SnCdMgGeO₆ in R3, rhombohedral by PBE (remark: doubtful: it includes the strain energy of another functional's geometry) → energy of mixing from MgCdSn2O6 and MgCdGe2O6 in the R3 structure 11.81 meV/atom